DFT results

crystal, space group, theory, surface energy [J/m2]
hexagonal GaTi3N2 (10-11) surface, #194, r²SCAN, 1.9
orthorhombic ZnGeAsP (010) surface, #24, r²SCAN, 0.9